- Sr₂TeF₂ (P3̄m1, trigonal): r2SCAN+rVV10 calculated density 4.69 g/cm^3, signed distance to the hull of all other phases (positive above) 113 meV per atom, crystal binding energy relative to isolated atoms 4.89 eV per atom
- lautite (CuAsS), (301) facet: r2SCAN work function φ 5.1 eV
- (213) NdNiGe₃ surface (I4mm, tetragonal), no spin: r2SCAN E_surf 0.9 J m⁻²
- BeGeAs2 (Pca21), (001) surface: r2SCAN (remark: may be polar) E_surf 1.1 J m⁻²
- LiBi7Ni3SeO24 (P2): r2SCAN+U (remark: the magnetic order is undecided) largest site-resolved magnetic moment 1.68 Bohr magnetons, saturation magnetic polarisation Js 0.00 T, energy of the lowest non-ferromagnetic order relative to the ferromagnetic state -13 meV per magnetic atom
- Sc3Ti4MoN8 (R-3m): r2SCAN largest site-resolved magnetic moment 0.65 Bohr magnetons, saturation magnetic polarisation Js 0.04 T, magnitude of the spin polarisation of the Fermi-level density of states 12 %, energy of the lowest non-ferromagnetic order relative to the ferromagnetic state 16 meV per magnetic atom
- BaLa₂NiO₅ (P4̄2₁m, tetragonal): r2SCAN+U+rVV10 magnetic moment 0.0 μB per atom
- Cu₂MgSiTeSe₃ (Cm, monoclinic): r2SCAN calculated density 4.86 g/cm^3, signed distance to the hull of all other phases (positive above) 47 meV per atom, crystal binding energy relative to isolated atoms 3.56 eV per atom
- BaPbTi2O6 (I4mm): r2SCAN calculated density 6.83 g/cm^3, signed distance to the hull of all other phases (positive above) 4 meV per atom, crystal binding energy relative to isolated atoms 6.08 eV per atom
- V4RuPt7 (Cmm2), (011) surface: LDA E_surf 2.7 J m⁻²
- K₂Ca₃Rh₉P₇ (P6̄, hexagonal): r2SCAN+rVV10 calculated density 5.93 g/cm^3, crystal binding energy relative to isolated atoms 4.88 eV per atom, N(EF) 0.418 per eV per atom
- Sc₂CO (R3̄m, rhombohedral): r2SCAN G 128 GPa, Young's modulus 308 GPa